Relaxed structures from a DFT study of N on O's site near the interface of SiO2 on the polar faces of GaN

They can include metastable forms and reference structures, such as a clean host or a free molecule. Learned potentials proposed many of the starting structures, and made any amorphous part.

A periodic cell (Ga158H12N151O145Si66, charge +1), relaxed in HSE06:
532
Lattice="11.0371 11.4701 0 -11.9201 11.4701 0 0.483 -0.349 25.1699" pbc="T T T"
N -9.195 8.852 0.444
N -3.041 7.207 0.531
N 2.292 8.836 0.536
N -3.548 18.712 0.452
N 5.343 8.059 0.591
N -6.908 11.114 0.615
N 4.551 11.102 0.603
N -2.126 4.179 0.704
N 3.182 5.707 0.739
N 0.091 6.483 0.714
N -6.086 8.013 0.698
N -2.567 15.68 0.684
N -5.705 16.361 0.735
N 2.76 17.207 0.72
N -0.352 17.958 0.71
N -0.793 9.564 0.833
N 7.675 10.35 0.831
N -10.059 11.928 0.847
N 1.416 11.909 0.832
N 0.545 14.941 0.84
N 5.783 16.352 0.757
N -1.242 21.036 0.81
N -1.202 1.172 0.897
N 0.976 3.459 0.862
N -3.783 10.362 0.858
N -1.633 12.675 0.896
N -4.749 13.407 0.901
N 6.723 13.392 0.9
N -7.838 14.186 0.976
N 3.636 14.187 0.966
Ga -7.425 9.348 1.229
Ga -3.939 16.921 1.248
Ga -1.702 19.211 1.23
Ga -3.488 5.433 1.278
Ga 1.843 7.034 1.308
Ga -1.253 7.736 1.27
Ga -4.303 8.554 1.339
Ga 7.144 8.554 1.31
Ga 4.037 9.354 1.281
Ga -10.476 10.087 1.317
Ga 1.415 18.537 1.267
Ga -0.387 4.737 1.368
Ga 4.957 6.197 1.357
Ga 0.987 10.09 1.359
Ga -5.187 11.592 1.396
Ga 6.285 11.59 1.397
Ga -8.23 12.346 1.361
Ga 3.227 12.361 1.362
Ga -2.968 13.92 1.429
Ga 8.509 13.898 1.436
Ga 2.296 15.471 1.438
Ga -0.82 16.216 1.359
Ga 4.534 17.678 1.381
Ga 0.527 1.692 1.497
Ga 2.726 3.967 1.468
Ga -2.05 10.902 1.492
Ga 9.418 10.88 1.485
Ga 0.099 13.174 1.485
Ga -6.071 14.659 1.528
Ga 5.406 14.658 1.533
N -7.409 9.318 3.224
N 4.071 9.319 3.239
N -3.888 16.975 3.234
N 1.432 18.519 3.245
N -1.703 19.247 3.219
N -0.356 4.725 3.322
N -3.442 5.496 3.261
N 4.96 6.269 3.29
N 1.873 7.041 3.27
N -1.248 7.777 3.252
N -4.31 8.54 3.287
N 7.149 8.536 3.254
N 0.998 10.071 3.301
N 6.279 11.59 3.342
N -8.266 12.358 3.336
N 3.21 12.358 3.33
N -0.797 16.196 3.31
N 4.522 17.729 3.317
N 0.554 21.539 3.275
N 0.554 1.673 3.415
N 2.742 3.973 3.387
N 9.385 10.84 3.404
N -2.081 10.852 3.413
N -5.191 11.596 3.35
N 0.122 13.149 3.406
N -2.99 13.916 3.378
N 8.486 13.905 3.384
N -6.077 14.668 3.436
N 5.401 14.661 3.44
N 2.302 15.45 3.366
Ga 0.091 6.519 3.922
Ga -2.995 7.262 3.943
Ga 5.391 8.047 3.939
Ga -6.086 8.051 3.93
Ga 2.32 8.813 3.949
Ga 2.751 17.243 3.949
Ga -0.347 17.997 3.894
Ga -3.441 18.735 3.924
Ga 1.884 20.287 3.93
Ga -1.204 21.009 3.937
Ga 0.97 3.469 4.004
Ga -2.128 4.238 3.966
Ga 3.195 5.766 3.958
Ga -0.766 9.543 3.958
Ga -3.864 10.32 3.974
Ga 7.607 10.313 3.968
Ga -6.956 11.079 3.966
Ga 4.518 11.087 3.977
Ga -10.034 11.845 3.966
Ga 1.443 11.852 3.977
Ga -1.653 12.647 4.019
Ga 9.82 12.635 4.022
Ga -4.75 13.376 4.008
Ga 6.726 13.374 4.012
Ga -7.857 14.144 4.012
Ga 3.617 14.153 4.006
Ga 0.535 14.946 3.992
Ga -2.569 15.718 3.954
Ga -5.627 16.473 3.971
Ga 5.851 16.47 3.985
N 0.979 3.458 5.93
N -2.124 4.241 5.912
N 3.215 5.76 5.896
N 0.11 6.52 5.886
N -2.989 7.275 5.902
N -6.069 8.048 5.897
N 5.407 8.047 5.898
N -9.144 8.827 5.888
N 2.334 8.826 5.899
N -0.748 9.555 5.904
N -3.858 10.323 5.926
N 7.615 10.319 5.917
N -6.949 11.088 5.925
N 4.527 11.088 5.929
N -10.042 11.848 5.916
N 1.437 11.85 5.922
N -4.761 13.386 5.94
N 6.715 13.382 5.943
N 0.539 14.931 5.92
N -2.567 15.717 5.901
N -5.634 16.475 5.915
N 5.846 16.47 5.928
N 2.771 17.231 5.891
N -0.333 17.993 5.864
N -3.434 18.749 5.883
N -1.191 21.024 5.887
N -1.65 12.634 5.963
N 9.826 12.628 5.964
N -7.858 14.16 5.955
N 3.618 14.16 5.951
Ga -0.349 4.727 6.535
Ga 1.892 7.034 6.511
Ga -1.226 7.79 6.544
Ga -2.08 10.82 6.547
Ga 9.398 10.814 6.54
Ga -2.996 13.924 6.532
Ga 8.482 13.919 6.536
Ga -0.789 16.202 6.521
Ga 1.448 18.507 6.498
Ga -1.667 19.259 6.529
Ga 0.578 1.667 6.565
Ga 2.734 3.989 6.559
Ga -3.441 5.507 6.593
Ga 4.969 6.267 6.578
Ga -4.306 8.546 6.571
Ga 7.173 8.544 6.569
Ga -7.382 9.309 6.574
Ga 4.095 9.309 6.582
Ga 0.998 10.079 6.581
Ga -5.18 11.599 6.568
Ga 6.299 11.597 6.57
Ga -8.285 12.359 6.559
Ga 3.192 12.364 6.564
Ga 0.136 13.144 6.566
Ga -6.076 14.686 6.553
Ga 5.4 14.685 6.556
Ga 2.292 15.464 6.556
Ga -3.883 16.98 6.582
Ga 4.526 17.74 6.574
Ga 0.556 21.547 6.569
N 1.923 7.043 8.434
N 1.479 18.511 8.423
N 0.597 1.663 8.517
N 2.71 4.005 8.497
N -0.347 4.71 8.474
N 4.981 6.267 8.535
N -1.225 7.796 8.494
N -4.29 8.554 8.532
N 7.189 8.553 8.528
N -7.36 9.312 8.547
N -2.052 10.806 8.493
N 9.425 10.804 8.487
N -5.165 11.606 8.523
N 6.314 11.603 8.521
N -8.286 12.366 8.508
N 3.192 12.367 8.511
N 0.156 13.134 8.517
N -3.008 13.922 8.457
N 8.471 13.921 8.46
N -6.085 14.696 8.497
N 5.393 14.695 8.5
N 2.268 15.476 8.494
N -0.788 16.181 8.462
N -3.897 16.978 8.542
N 4.538 17.738 8.534
N -1.668 19.265 8.481
N 0.564 21.557 8.542
N -3.455 5.506 8.552
N 4.117 9.311 8.551
N 1.007 10.087 8.552
Ga 0.151 6.516 8.996
Ga -1.661 12.64 9.008
Ga 9.818 12.638 9.007
Ga -0.291 17.986 8.988
Ga -2.116 4.218 9.127
Ga 2.323 8.793 9.15
Ga -6.94 11.128 9.127
Ga 4.539 11.129 9.127
Ga -4.764 13.416 9.129
Ga 6.715 13.415 9.127
Ga -7.877 14.194 9.064
Ga 3.6 14.196 9.063
Ga -2.556 15.69 9.117
Ga 1.882 20.261 9.133
Ga 0.967 3.453 9.185
Ga 3.206 5.767 9.179
Ga -2.977 7.281 9.198
Ga -6.025 8.022 9.205
Ga 5.455 8.022 9.203
Ga -0.738 9.541 9.212
Ga -3.813 10.338 9.163
Ga 7.667 10.336 9.162
Ga -10.022 11.86 9.223
Ga 1.455 11.861 9.23
Ga 0.525 14.925 9.18
Ga -5.66 16.449 9.236
Ga 5.816 16.451 9.239
Ga 2.764 17.239 9.176
Ga -3.417 18.749 9.193
Ga -1.179 21.009 9.202
N 0.224 6.521 10.857
N -1.69 12.653 10.881
N 9.789 12.651 10.881
N -7.932 14.225 10.948
N 3.546 14.228 10.947
N -0.22 17.989 10.851
N -2.125 4.208 11.064
N 3.225 5.762 11.103
N 2.369 8.804 11.099
N -3.738 10.368 11.108
N 7.741 10.367 11.106
N -6.945 11.147 11.114
N 4.535 11.148 11.111
N -4.797 13.426 11.076
N 6.684 13.426 11.071
N -2.566 15.678 11.052
N 2.784 17.233 11.102
N 1.928 20.269 11.077
N 0.894 3.427 11.203
N -2.972 7.272 11.171
N -5.995 8.052 11.224
N 5.486 8.053 11.217
N 0.452 14.896 11.197
N -5.699 16.42 11.243
N 5.778 16.424 11.248
N -3.412 18.74 11.168
N -1.126 20.954 11.248
N -0.684 9.488 11.257
N -9.993 11.875 11.272
N 1.487 11.873 11.279
Ga -7.357 9.335 11.467
Ga 4.127 9.336 11.472
Ga -0.376 4.844 11.592
Ga -0.818 16.311 11.586
Ga 0.431 1.57 11.697
Ga -1.131 7.595 11.662
Ga -1.939 10.911 11.665
Ga 9.541 10.908 11.665
Ga -5.119 11.629 11.696
Ga 6.361 11.632 11.692
Ga -8.179 12.514 11.729
Ga 3.301 12.516 11.718
Ga -0.011 13.041 11.701
Ga -2.997 13.888 11.65
Ga 8.482 13.885 11.652
Ga -6.202 14.587 11.73
Ga 5.281 14.591 11.725
Ga -1.571 19.062 11.656
Ga 2.713 3.993 11.789
Ga -3.459 5.452 11.772
Ga 1.89 6.998 11.78
Ga 2.269 15.465 11.786
Ga -3.899 16.918 11.766
Ga 1.448 18.47 11.772
Ga 4.922 6.263 11.94
Ga -4.207 8.623 11.884
Ga 7.272 8.621 11.88
Ga 1.099 10.038 11.946
Ga 0.663 21.505 11.919
Ga 4.477 17.735 11.954
O -0.849 6.063 13.033
O -1.282 17.516 13.035
O -0.915 11.839 13.159
O 10.547 11.821 13.162
O -7.044 13.548 13.225
O 4.469 13.564 13.213
H 2.719 3.912 13.319
H 1.662 6.948 13.293
H 2.263 15.389 13.315
H 1.224 18.431 13.287
O 6.233 11.338 13.437
O -5.227 11.351 13.445
O -2.929 13.498 13.418
O 8.531 13.478 13.416
O -3.281 5.334 13.564
O -3.714 16.777 13.554
O -4.05 8.974 13.67
O 7.416 8.967 13.668
O -9.91 9.812 13.654
O 1.504 9.811 13.7
O 4.855 6.367 13.763
O 4.405 17.834 13.781
Si -1.853 5.593 14.233
Si -2.046 12.434 14.233
Si 9.418 12.42 14.235
Si -2.295 17.06 14.233
Si -4.351 10.396 14.391
Si 7.106 10.387 14.388
O -2.913 11.143 14.709
O 8.54 11.137 14.717
O 3.247 8.108 14.83
Si -6.937 13.919 14.829
Si 4.555 13.934 14.816
O -1.294 4.256 14.918
O -8.237 8.089 14.878
Si -9.023 9.498 14.946
O -5.815 15.111 14.877
O 5.658 15.139 14.902
Si 2.444 9.505 14.958
O -7.87 10.643 15.017
O 3.582 10.668 15.001
O -1.747 15.748 14.971
Si 3.984 6.692 15.08
Si 3.546 18.146 15.112
O 2.852 5.528 15.275
O -1.802 6.824 15.282
O 3.107 14.419 15.345
O 2.408 16.983 15.298
O -2.272 18.32 15.25
O -0.854 1.701 15.445
O -8.356 14.443 15.401
O -1.291 13.177 15.45
O 1.029 3.52 15.638
O -5.289 10.29 15.72
O 6.154 10.281 15.707
O 5.023 12.703 15.74
O 0.575 15 15.684
O -6.468 12.691 15.757
Si -0.534 3.228 15.898
Si 2.515 4.088 15.925
Si -0.99 14.699 15.931
Si 2.082 15.53 15.921
Si -6.668 11.098 16.004
Si 4.791 11.116 15.984
O -4.505 17.323 16.03
O -4.051 5.867 16.061
Si -5.101 15.797 16.159
Si 6.39 15.808 16.184
O 1.145 20.982 16.295
O 1.656 9.487 16.361
Si -3.356 18.427 16.429
O -6.644 6.774 16.537
O 4.831 6.808 16.499
Si -2.886 6.956 16.458
O -3.16 8.543 16.69
O 8.237 8.531 16.67
O -3.979 14.785 16.712
O 7.526 14.792 16.705
O -1.356 21.318 16.846
O -0.807 9.827 16.976
O -6.26 15.94 17.289
O 5.252 15.926 17.335
O -1.056 3.401 17.437
O 2.547 4.283 17.508
Si 9.088 9.654 17.485
O -7.118 10.798 17.525
O 4.326 10.844 17.51
O -1.532 14.83 17.469
O 2.209 15.653 17.503
Si 0.11 21.028 17.502
Si -2.312 9.634 17.551
Si 0.671 9.552 17.612
O -3.191 10.98 17.723
O 8.199 10.991 17.67
Si 5.328 5.972 17.816
O -2.746 17.945 17.848
O -2.293 6.475 17.882
Si 4.891 17.42 17.869
Si -2.573 3.239 18.03
Si -3.059 14.693 18.048
O 0.124 19.615 18.315
O 0.747 8.17 18.474
O -10.502 10.765 18.513
O 6.659 6.464 18.649
O 1.125 10.753 18.622
O -4.811 6.441 18.71
O -3.316 13.316 18.83
O 8.269 13.316 18.801
Si 2.836 4.909 18.945
O 4.136 5.878 18.895
Si 2.356 16.361 18.922
O 3.676 17.31 18.927
O 9.447 9.222 19.013
Si 4.576 11.315 19.031
Si -3.763 11.782 19.025
Si 7.683 11.831 18.968
Si -3.737 17.462 19.036
O -3.052 4.371 19.093
Si -3.273 5.978 19.075
O -2.002 9.173 19.078
Si -6.9 11.233 19.066
O 6.095 11.826 19.123
O -3.517 15.857 19.091
O -5.341 11.614 19.223
O -7.757 12.585 19.331
O 1.066 17.274 19.267
O 3.646 12.599 19.364
O 1.609 5.827 19.458
Si 0.577 18.772 19.624
Si 1.16 7.337 19.805
O 3.098 3.63 19.868
O 2.523 15.115 19.916
O -7.356 9.987 20.026
O 4.289 10.01 20.004
Si -10.633 11.342 20.024
O 1.747 1.415 20.181
Si 0.967 11.272 20.154
Si -8.68 13.551 20.249
Si 9.512 10.143 20.349
O 8.246 11.134 20.324
O 1.285 12.849 20.326
Si 2.745 13.578 20.3
O 1.839 19.535 20.274
Si -1.897 10.082 20.42
O -3.081 11.169 20.37
O -3.301 18.135 20.431
O -2.768 6.602 20.469
O 2.429 8.086 20.514
O 10.796 11.108 20.483
O -0.53 10.916 20.613
O -0.676 18.626 20.673
O -0.136 7.193 20.792
Si -8.548 9.378 20.955
Si 3.191 9.423 21.04
O -9.689 10.518 21.038
O 2.022 10.537 21.155
Si -2.149 18.881 21.284
Si -1.646 7.363 21.35
O -1.985 8.934 21.536
O -2.42 20.468 21.477
O -7.95 13.667 21.682
O 3.527 13.739 21.704
O 4.933 11.565 22.303
O -6.598 11.491 22.362
O -8.218 8.932 22.49
N 3.698 9.045 22.741
Si -7.109 12.931 22.82
Si 4.372 12.978 22.812
O -2.35 18.32 22.822
O -1.799 6.755 22.873
O 5.099 8.932 23.189
O -5.744 8.946 23.419
O 4.902 4.453 23.523
O -0.443 4.577 23.546
O 6.831 6.585 23.533
O 1.33 7.565 23.491
O 4.474 15.952 23.505
O -0.916 16.133 23.509
O 0.691 19.112 23.508
O -1.725 2.206 23.632
O -3.133 4.392 23.634
O 2.276 4.88 23.616
O -5.89 13.685 23.59
O -2.134 13.741 23.602
O 5.562 13.707 23.637
O -3.594 15.931 23.638
O 1.879 16.499 23.571
O 1.074 1.139 23.73
O -4.505 6.556 23.673
O 0.665 12.577 23.706
O 4.14 6.827 23.814
O 7.968 8.649 23.774
O 9.801 10.612 23.814
Ga -5.896 10.681 23.798
O -1.598 10.662 23.844
Ga 5.463 10.781 23.825
O -4.157 11.221 23.826
O 7.216 11.157 23.789
O 3.827 18.378 23.815
Si 1.853 20.164 23.786
Ga 0.767 5.86 23.929
O -3.173 8.633 23.856
Si 2.412 8.646 23.925
O 1.662 10.107 23.867
O -9.846 10.185 23.874
O 3.249 12.428 23.929
Ga 0.323 17.37 23.922
Si -3.525 18.541 23.892
Si -1.708 3.75 24.049
Si -2.956 7.053 23.964
Si 5.578 7.498 24.033
O -8.259 12.511 23.953
Si -2.153 15.278 24.032
Ga -5.337 15.435 23.966
Ga 6.148 15.487 23.983
Ga -0.666 0.849 24.097
Si 3.71 5.274 24.126
Si -5.747 7.549 24.099
Ga -1.091 12.375 24.09
Si 3.327 16.851 24.096
Si 8.343 10.147 24.24
Si 1.854 11.674 24.237
Si -3.058 10.168 24.26
Si -9.633 11.734 24.258
H 1.482 3.074 25.01
H -0.354 9.344 24.988
H -4.303 13.01 25.047
H 7.168 13.03 25.047
H 1.05 14.545 24.989
H -0.8 20.809 24.966
H -7.29 13.853 25.132
H 4.218 13.862 25.124
